{"compound": "amorphous In-Ga-Zn oxide (In:Ga:Zn = 5:1:6)", "system": "In atom (bonded to 6 O; to 5 O without the defect; 2.88 Å from the defect) at interstitial H (charge -1; as a hydroxyl; nearest metals Zn at 2.2 Å, Zn at 2.4 Å, In at 2.5 Å, Zn at 2.7 Å and In at 2.7 Å)", "method": "HSE06 on r2SCAN geometries", "remark": "such values missed their lab check, which had only other elements; a learned potential made the glass; it may ionize in a larger cell; metals trap two of the electrons, and in HSE06 such forms are almost never as stable as charge +1; the sign means little, as η is near 1", "quadrupole coupling C_Q of ¹¹⁵In [MHz]": 231}
{"compound": "aqueous cleavage of the Si-H bond of Si-H at a corner of a ten-atom cage cut from silicon and capped with H, as on a (111) face (a cluster model of silicon) by water (helped by NH3)", "system": "3 extra explicit H2O, [etchant] = 1 M, associative pathway", "method": "ωB97M-V/SMD//B3LYP-D4", "remark": "this method missed its lab check; in ωB97M-V/SMD it lies below a neighboring minimum, so is no barrier from that side", "Gibbs energy of the third transition state relative to the separated reactants (H transfer, 25 °C) [kJ/mol]": 98.3}
{"compound": "unsupported 6-cation-layer ZrO2 (010) slab cleaved from the antipolar Pbca phase", "system": "planes indexed using lattice constants 10.1, 5.3, 5.1 Å, after adsorption of 5 H2O on each face of the 51 Å² cell", "method": "r2SCAN+rVV10", "remark": "not checked against measurements; the bare film is only metastable; some molecules are loosely bound and turn easily; sensitive to the arrangement of H", "change in ionisation energy from the bare film (from the bulk band edge, mean of both faces) [eV]": -2.30}
{"compound": "amorphous Ga2O3 (a-Ga2O3)", "system": "O atom (bonded to 3 Ga; 3.62 Å from the defect) at interstitial H (charge +1; as a hydroxyl; nearest metals Ga at 2.4 Å, Ga at 2.4 Å, Ga at 2.5 Å, Ga at 2.5 Å and Ga at 2.6 Å)", "method": "HSE06 on r2SCAN geometries", "remark": "such values missed their lab check; a learned potential made the glass", "quadrupole coupling C_Q of ¹⁷O [MHz]": 5.70}
{"compound": "the aqueous cleavage of the Si-H bond of SiH3-H by NH2O⁻", "system": "3 further explicit waters, etchant at 1 mol/L, associative path", "method": "ωB97M-V/SMD//B3LYP-D4", "remark": "this method missed its lab check", "gas-phase electronic part of the Gibbs energy barrier at 25 °C [kJ/mol]": 10.4, "continuum solvation part of the Gibbs energy barrier at 25 °C [kJ/mol]": 16.3, "zero-point part of the Gibbs energy barrier at 25 °C [kJ/mol]": 0.6, "thermal enthalpy part of the Gibbs energy barrier at 25 °C [kJ/mol]": -1.3, "entropic (-TΔS) part of the Gibbs energy barrier at 25 °C [kJ/mol]": 42.1}
{"compound": "polar o-HfO2 with 6.25% of the cations replaced by La and 1.56% of the O sites left vacant as compensation", "system": "(001) epitaxial film, -2% biaxial strain, alloy modeled by one Hf30La2O63 SQS, polarization reversal of 32 formula units along the lowest path found without constraints", "method": "HSE06 on r2SCAN+rVV10 geometries", "calculated band gap (at the transition state) [eV]": 5.2}
{"compound": "Co_Al at the Σ7 (321)[-111] STGB in CsCl-type RuAl", "system": "number of solute atoms per unit GB area = 1.0 nm⁻²", "method": "LDA + Landauer transport", "remark": "the same calculation in r2SCAN missed its lab check on pure metals' clean boundaries; what a magnetic solute adds depends strongly on the functional; may not be converged", "specific resistance added to the clean boundary's [fΩ m²]": -0.050, "specific resistance [fΩ m²]": 1.02, "mean electron reflection probability [%]": 58.2, "Landauer conductance per area [×10¹⁵ S/m²]": 0.5716}
{"compound": "a-SiO2 (4.1 OH/nm²)", "system": "reaction O-H* + O-Ta(OEt)4* → (O)2Ta(OEt)3* + EtOH (later ligand exchange; following O-H* + Ta(OEt)5 → O-Ta(OEt)4* + EtOH; the grafted Ta is bonded to one O and one OH of the surface), 1.45 nm² supercell", "method": "rev-vdW-DF2//r2SCAN+rVV10", "remark": "not checked against measurements; one patch of a glass that a learned potential made", "reaction energy (to the separated products) [eV]": 0.72, "reaction energy (to the separated products, at the best site found) [eV]": 0.65, "reaction energy (to the adsorbed products, before desorption) [eV]": -0.16, "desorption energy of the gaseous product [eV]": 0.88}
{"compound": "AlN(10-10) with every top-layer Al capped by one NH2 group and every top-layer N capped by one H", "system": "recoil ejection of NH from the surface, 0.93 nm² cell, 0 K, initial velocity along the outward normal given to the whole NH unit, which is anchored by 3 N-Al bonds and whose N sits 2.61 Å below the top atom", "method": "RPBE on r2SCAN geometries", "remark": "not checked against measurements", "frozen-atom removal energy (to take neutral NH far away with every atom frozen) [eV]": 7.03}
{"compound": "Si(110):F (1 F per top Si)", "system": "etch step (*Si)(*SiF)2SiF + Cl(g) → (*Si)(*SiF)SiClF + *SiF• (Cl• breaking the Si-Si chain bond), 1.25 nm² surface cell", "method": "rev-vdW-DF2//r2SCAN+rVV10", "remark": "not checked against measurements; other bonds change too; without the halogen atom's spin-orbit coupling", "reaction energy (from the separated reactants to the product) [eV]": -1.13}
{"compound": "(0001)-oriented wurtzite-phase ZnO, surface-hydroxylated to 5.6 bridging OH groups/nm²", "system": "C atom (in CHO; bonded to H and O, and to O of the surface) of reacted HCOOH (split into OH (on Zn) and CHO (on O and Zn)), 0.92 nm⁻² coverage", "method": "PBEsol ΔSCF on r2SCAN+rVV10 geometries", "remark": "not checked against measurements; the slab has an unscreened polarization field; other products may be lower; less sure, as electrons probably drifted into a level that the hole pulls down", "core-level C 1s binding-energy shift (relative to C bonded to H and 2 O in gaseous HCOOH) [eV]": -3.83}
{"compound": "monoclinic HfO2", "space_group": "P21/c", "system": "Ca on Hf's site next to S on O's site, charge 0, on the O site with 3 Hf at 2.04 to 2.14 Å, atom: O with 1 S at 1.70 Å, 2 Hf at 2.11 to 2.44 Å and 1 Ca at 2.24 Å, 1.7 Å from the defect", "method": "r2SCAN", "Bader charge of O (ground state) [e]": -1.19, "change in the Bader charge of O (from the perfect crystal) [e]": 0.10}
{"compound": "diffusion of the interstitial B along the Σ11 (113)[1-10] symmetric tilt grain boundary in L12 Al3Sc", "method": "r2SCAN", "remark": "not checked against measurements", "segregation energy from the same defect in bulk Al3Sc (negative if bound) [eV]": -1.52}
{"compound": "bare Co(0001)", "system": "N atom (bonded to 3 C; one of 2 alike) of intact adsorbed 1,3-dimethylimidazol-2-ylidene, coverage 1.19 per nm²", "method": "r2SCAN+rVV10", "shortest bond length N-C [Å]": 1.37, "longest bond length N-C [Å]": 1.44, "height above the adsorbate-free surface's top heavy atom [Å]": 3.2}
{"compound": "F_O defect in amorphous In2O3", "system": "at the oxygen site whose three bonds to indium measured 2.07, 2.08 and 2.14 Å before defect formation", "method": "DD-PBE0", "remark": "a learned potential made the glass; not checked against measurements; one site in one model", "Fermi level, counted upwards from the conduction band minimum, at which the ion takes two electrons and parts into a neutral O vacancy and a distant ion (charge +1) [eV]": 0.66}
{"compound": "SiGe (F-43m) with V on 6.25% of the Ge sites (1.5×10²¹ cm⁻³)", "system": "ordered alloy, periodic array of neutral dopants, at the undoped r2SCAN lattice", "method": "r2SCAN", "remark": "not checked against measurements", "mean linear lattice strain if the cell were freed [%]": 0.251, "linear lattice strain per dopant density [Å³]": 1.71, "calculated change in the band gap from the dopants' lattice strain alone [eV]": 0.012}
{"compound": "C_O with added H near the a-HfO2/a-In3GaZn2O8 interface", "system": "at a depth of 6.4 Å in amorphous In3GaZn2O8 from interface 2", "method": "r2SCAN", "remark": "one site in one model; one charge is only metastable; the passivant doesn't stay bonded at the defect; includes a wider rearrangement of the stack; the same calculation in HSE06 missed its lab check", "transition level above valence band of amorphous In3GaZn2O8 (+7/+6) [eV]": 2.80, "transition level above valence band of amorphous In3GaZn2O8 (+5/+4) [eV]": 3.30}
{"compound": "amorphous In-Ga-Zn oxide (In:Ga:Zn = 2:1:3)", "system": "O atom (bonded to 1 In, 2 Ga and 1 Zn; 2.96 Å from the defect) at an O vacancy holding one H (charge -1; as H on metal; the missing O was bonded to 3 In; nearest metals In at 2.1 Å, In at 2.6 Å, In at 2.6 Å, Ga at 2.6 Å and Ga at 3.1 Å)", "method": "LAK on r2SCAN geometries", "remark": "such values missed their lab check; a learned potential made the glass; the structure isn't a minimum in HSE06; it may ionize in a larger cell; metals trap two of the electrons, and in HSE06 such forms are almost never as stable as charge +1", "quadrupole coupling C_Q of ¹⁷O [MHz]": -2.15}
{"compound": "AlH2(CH3) on Al-terminated Ni2Al3(10-11)", "method": "optB88-vdW//rev-vdW-DF2", "remark": "the same calculation in rev-vdW-DF2 missed its lab check on binding energies", "harmonic free energy of adsorption at 10 Pa (200 °C) [eV]": -1.00, "harmonic free energy of adsorption at 10 Pa (300 °C) [eV]": -0.74, "harmonic free energy of adsorption at 10 Pa (400 °C) [eV]": -0.49}
{"compound": "polar o-Hf0.5Zr0.5O2 with 3.12% of the cations replaced by Sr and 1.56% of the O sites left vacant as compensation", "system": "film orientation (111), biaxial strain -1%, one Zr16Hf15SrO63 SQS, switching path: uniform, polar ↔ spacer layer swap", "method": "PBEsol", "remark": "the same calculation in r2SCAN+rVV10 missed its lab check; real films switch at far lower fields", "intrinsic coercive field from the path's steepest slope (forward) [MV/cm]": 10.4, "intrinsic coercive field from the path's steepest slope (backward) [MV/cm]": 8.3}
{"compound": "(0001) face of bare titanium", "system": "ordered monolayer of the amine C18H39N (R-NH2 → RNH2*, R = octadecyl)", "method": "BEEF-vdW on rev-vdW-DF2 geometries", "remark": "this kind of calculation missed its lab check; r2SCAN+rVV10's magnetism here may be an artefact; at one density or more, without spin, though the layer may be magnetic", "packing density with the lowest energy per molecule (out of 3.85, 4.49 and 5.39) [molecules/nm²]": 3.85}
{"compound": "surface reaction (CH3)2NNH2(ads) → N(CH3)2(ads) + NH2(ads) on CH2CHCHCH2-covered Ru(0001) (2.0 CH2CHCHCH2 per nm²)", "system": "surface cell area 1.02 nm²", "method": "harmonic transition-state theory on rev-vdW-DF2", "remark": "this method missed its lab check on clean surfaces' barriers; any barrier to entering the layer is left out; may be too fast, as any rise to the separated fragments isn't counted", "log10 of the reaction probability per collision from the gas (300 °C, if the layer doesn't block it)": 0.0}
{"compound": "a-InGaZnO (In:Ga:Zn = 4:2:3)", "system": "Zn atom (bonded to 4 O; 3.10 Å from the defect) at an O vacancy with one H 3.7 Å away (charge -1; as H on metal; the missing O was bonded to 1 In, 1 Ga and 2 Zn; the metals nearest to the vacant site are Zn at 1.6 Å, In at 2.0 Å, In at 2.2 Å, Zn at 2.3 Å and Ga at 3.0 Å)", "method": "LAK on r2SCAN geometries", "remark": "such values missed their lab check; a learned potential made the glass; it may ionize in a larger cell; metals trap two of the electrons, and in HSE06 such forms are almost never as stable as charge +1", "quadrupole coupling C_Q of ⁶⁷Zn [MHz]": 15.8}
{"compound": "sapphire (Al2O3)", "system": "complex of La on the Al site and Si on the Al site, charge 0, spin 1/2, about C1 symmetry, nucleus: O with 3 Al at 1.81 to 2.01 Å, 2.35 Å from the atom with the most spin", "method": "HSE06", "remark": "this charge is never the stable one", "net p spin on the atom (in its PAW sphere) [electrons]": 0.058}
{"compound": "non-crystalline Al2SiO5", "system": "reaction Al-O + HCl → Al-Cl + H-O of one molecule with one Al-O bond, one typical reaction site, bond length 1.81 Å, first shell of the attacked Al: 4 O, of the leaving O: 1 Si and 2 Al at 112° and 122° to the bond", "method": "r2SCAN on r2SCAN+rVV10 geometries", "remark": "barely checked against measurements; a learned potential made the glass; other bonds change too; probably about 0.2 eV too low, to judge by coupled cluster on molecules; the search is unsure in glasses with a metal", "transition-state energy (relative to the free gas and the empty glass) [eV]": 2.30}
{"compound": "dissociation of adsorbed cyclo[CH(SiCl3)CHCHCHCH] into adsorbed cyclo[CH(SiCl2)CHCHCHCH] and adsorbed Cl on the Si-terminated (210) surface of HfSi (cell axes ordered b < c < a)", "method": "harmonic transition-state theory on rev-vdW-DF2", "remark": "this method missed its lab check on barriers", "log10 of the forward rate constant in s⁻¹ (200 °C)": 8.4, "log10 of the forward rate constant in s⁻¹ (300 °C)": 8.9, "log10 of the forward rate constant in s⁻¹ (400 °C)": 9.3, "log10 of the backward rate constant in s⁻¹ (300 °C, per site at unit coverages)": -9.4, "log10 of the reaction probability per collision from the gas (300 °C)": 0.0}
{"compound": "organosilicate glass (SiCOH) with one methyl group to each Si (modelled as Si22C22O33H66)", "system": "one Cl2 molecule, at one cell's bottleneck, centred 1.09 Å from the nearest atom of the undisturbed glass, closest contact Cl to H 2.66 Å, at the transition state", "method": "r2SCAN+rVV10", "remark": "the glass is a bond-switching model; for the intact gas, which may also react with the glass; a lower path may be missing", "Bader charge of the molecule [e]": 0.01, "bond length in the molecule [Å]": 1.970, "largest displacement of an atom of the glass [Å]": 2.15, "strain energy of the glass [eV]": 1.13}
{"compound": "Si-terminated CoSi2(111) with 6.1 Si per nm² preadsorbed plus adsorbed atomic H", "system": "surface cell area 1.49 nm²", "method": "optB88-vdW//rev-vdW-DF2", "remark": "the same calculation in rev-vdW-DF2 missed its lab check on clean surfaces; the surface itself rearranges", "formation energy (against H2(g)) [eV]": -0.55}
{"compound": "Al3Hf", "space_group": "I4/mmm", "system": "free-standing (112) slab, 3.05 nm thick,, D0₂₂ structure, 13 atomic layers", "method": "PBEsol on rescaled r2SCAN geometries", "density of states at the Fermi level [states/(eV atom)]": 0.363}
{"compound": "a-InGaZnO (In:Ga:Zn = 2:3:1)", "system": "O vacancy with one H 2.3 Å away (charge 0; as H on metal; the missing O was bonded to 2 In and 1 Ga; the metals nearest to the vacant site are Ga at 1.6 Å, In at 1.9 Å, In at 3.3 Å, In at 3.4 Å and Ga at 3.6 Å)", "method": "LAK on r2SCAN geometries", "remark": "not checked against measurements; a learned potential made the glass; this form is never the stable one in HSE06", "standard deviation of the whole ESR pattern from In, Ga and H hyperfine splittings [mT]": 194.2, "standard deviation of the whole ESR pattern from In, Ga and H hyperfine splittings (without the nucleus that adds most) [mT]": 38.8, "participation ratio of the spin (as a share of a cell of about 170 atoms)": 0.045}
{"compound": "the aqueous cleavage of the Si-N bond of Si(NHSiH3)2(NH2)-NH2 (a cluster model of silicon nitride) by HF with H3PO4", "system": "3 further explicit waters, etchant at 1 mol/L, its parts already together, an alternative to the lowest path found, associative path", "method": "ωB97M-V/SMD//B3LYP-D4", "remark": "this method missed its lab check; ωB97M-V's Si-N barriers are far below those from measured etch rates", "Gibbs energy barrier at 25 °C (largest rise from the reactants or any minimum reached first) [kJ/mol]": 41.3}
{"compound": "Rh(cod)Cp adsorbed on Rh(211) precovered with 7.3 CO per nm²", "system": "1.78 nm² cell, cod: 1,5-cyclooctadiene", "method": "r2SCAN+rVV10//rev-vdW-DF2", "remark": "the same calculation in rev-vdW-DF2 missed its lab check on clean surfaces; the slab's lower magnetic state isn't used", "formation energy (against Rh(cod)Cp(g)) [eV]": -2.58, "change in adsorption energy from the clean surface (positive if weaker) [eV]": 1.19}